the ionizing electron–molecule collision e + As(SH) → SH + As⁺ + 2e in the gas phase was studied in r²SCAN-D4//ωB97X-D3(BJ) (remark: not checked against measurements; an atom's spin-orbit lowering may be too small), where its thermodynamic energy threshold E_thr at 0 K equals 12.58 eV.
atomic gold adsorbed on suspended monolayer 2H-WS₂ subjected to 4% equibiaxial tension was studied in dielectric-dependent range-separated hybrid r²SCAN, where its lowest-energy charge state for a mid-gap Fermi level equals 0.00 e, its maximum stable charge state equals 1 e and its lowest accessible stable charge state q equals 0.00 e.
Within r²SCAN with HSE06 band edges, fluorine at an interstitial site (Fᵢ) in t-zirconium oxide (remark: a lower state may be missing; a further charge may be stable) is found to have a most positive stable charge state of 3 e and a lower end of the stable charge-state range of -1 e.
Within LDA, wurtzite-structure AlN with 16.7% of its cation sites occupied by In ((0001) film, -2% biaxial strain, one Al₄₀In₈N₄₈ SQS, single-domain) (remark: not checked against measurements) is found to have a C11 of 388 GPa, a C12 of 165 GPa, a C13 of 115 GPa, a C33 of 407 GPa and a C44 of 92 GPa.
Within r²SCAN + Boltzmann transport with a constant mean free path, ReSiTi (P6̄2m) (crystal structure from r2SCAN) (remark: this method missed its lab check; so anisotropic that a polycrystal's value can lie far from the mean) is found to have an apparent carrier concentration from the magnitude of the mean Hall coefficient at 295 K of 0.377 ×10²² cm⁻³ and a Hall mobility at 295 K divided by the mean free path in nm of 4.63 cm²/(V s).
Within r2SCAN, a Si dangling bond (backed by two N and one O) with added H near the interface of Si2N2O on Si(001) (3.5 Å into the amorphous Si2N2O from interface 1) (remark: one site in one model; a lower structure may be missing; not checked against measurements) is found to have a binding energy (positive if bound) relative to interstitial H 4.5 Å into the amorphous Si2N2O (Fermi level at the VBM of Si) of 0.77 eV, a binding energy (positive if bound) relative to interstitial H 4.5 Å into the amorphous Si2N2O (Fermi level at mid-gap of Si) of 1.15 eV and a binding energy (positive if bound) relative to interstitial H 4.5 Å into the amorphous Si2N2O (Fermi level at the CBM of Si) of 1.53 eV.
Within r²SCAN with semicore states, a Ga atom (bonded to 4 O at 1.82 to 1.90 Å) in amorphous In-Ga-Zn-O (In:Ga:Zn = 1:1:2) (defect-free quenched configuration #6) (remark: such values missed their lab check; a learned potential made the glass) is found to have a NQCC C_Q for Ga-71 of -25.6 MHz.
Within optB88-vdW//rev-vdW-DF2, CH₃C(C)C(CH₂)CH₃(ads) on Ru(0001) (remark: the same calculation in rev-vdW-DF2 missed its lab check) is found to have a formation energy relative to CH₄(g) and H₂(g) of 3.90 eV.
the gas-phase reaction Al(EtCp)(CH3)2 → AlH(CH3)2 + cyclo[C(CHCH3)CHCHCHCH] was studied in PBE0-D3(BJ) (remark: the same calculation in ωB97M-V missed its lab check), where its Δ_rH(298 K) equals 189.1 kJ mol⁻¹ and its molar reaction entropy at 298 K, 1 bar equals 179 J/(mol K).
CH2CHCCHCHCHC adsorbed on Rh(111) was studied in rev-vdW-DF2, where its net adsorbate charge (Bader partitioning of the electron density) equals -0.57 e, its Δφ on adsorption at 1.01 nm² per adsorbate equals -0.96 eV and its wavenumber of the stiffest harmonic adsorbate mode equals 3071 cm^-1.
Within binary-encounter-Bethe (BEB) theory on Hartree-Fock orbitals with an ωB97M-V threshold, gaseous MnCl (name: manganese monochloride) (remark: not checked against measurements; Hartree-Fock's electronic state may differ from DFT's) is found to have a total ionization cross section at an incident electron energy of 50 eV of 7.00 Å², a total ionization cross section at an incident electron energy of 70 eV of 7.10 Å², a total ionization cross section at an incident electron energy of 100 eV of 6.76 Å², a total ionization cross section at an incident electron energy of 200 eV of 5.33 Å², a total ionization cross section at an incident electron energy of 500 eV of 3.20 Å² and a total ionization cross section at an incident electron energy of 1000 eV of 1.97 Å².
the removal of one chlorine atom from an isolated CClBrI₂ molecule to leave CBrI₂ was studied in PBE0-D3(BJ)//ωB97X-D3(BJ) (remark: not checked against measurements), where its bond dissociation energy (BDE) at 0 K equals 2.74 eV.
t-Hf₀.₅Zr₀.₅O₂:Gd (P42/nmc) with 6.25% Gd on the cation sublattice and 1.56% charge-compensating V_O on the O sublattice (on a (001) polar-phase template at 0% epitaxial strain, in its own energetically favored orientation, one Hf₁₅Zr₁₅Gd₂O₆₃ quasirandom configuration) was studied in HSE06 on r²SCAN+rVV10 geometries (remark: not checked against measurements; 4f levels left out), where its highest occupied energy level vs. that of the ferroelectric Pca2_1 film, aligned on the anions equals -0.06 eV and its CBM relative to the polar Pca21 film's CBM, anion-aligned equals 0.79 eV.
Within RPBE, a supported Cu_2 cluster on W(110) with a half-monolayer (2×1) adlayer of O in 3-fold hollows (lowest-lying isomer found, unreacted with the support) (remark: the same calculation in r2SCAN+rVV10 missed its lab check) is found to have an energy per atom to break the cluster up completely into isolated adatoms on the surface of 0.13 eV, a binding energy of one atom to the rest of the adsorbed cluster, relative to an isolated adatom (positive if bound) of 0.25 eV, a formation energy per metal atom (reference: bulk metal) of 0.59 eV and a binding energy per atom relative to free atoms (positive = bound) of 2.45 eV.
A Ga atom (neighbours O at 1.84, 1.86, 1.88 and 1.88 Å; nearest metal In at 3.06 Å; 2.42 Å from the defect) at an O vacancy holding two H (charge +1; as two H on metals; the missing O was bonded to 2 In, 1 Ga and 1 Zn; nearest metals Ga at 1.7 Å, Zn at 2.0 Å, In at 2.6 Å, In at 2.9 Å and Ga at 3.1 Å) in low-density non-crystalline InGaZnO₄ (mass density 5.53 g/cm³) was studied in LAK on r²SCAN geometries (remark: a learned potential made the glass; the structure isn't a minimum in HSE06; the isotropic part lacks core polarization; this form is never the stable one in HSE06), where its ⁶⁹Ga isotropic HFC constant equals -69.6 MHz, its principal ⁶⁹Ga hyperfine coupling constant of smallest magnitude equals -66.7 MHz, its intermediate-magnitude ⁶⁹Ga A-tensor principal component equals -69.2 MHz and its principal ⁶⁹Ga hyperfine coupling constant of largest magnitude equals -73.0 MHz.
Within optB88-vdW//rev-vdW-DF2, SiHCl3 adsorbed on Si-terminated C54-TiSi2(111) precovered with 8.8 Si per nm² (1.36 nm² cell) (remark: the same calculation in rev-vdW-DF2 missed its lab check on clean surfaces) is found to have a ΔE_ads (negative for stable adsorption) of -0.48 eV.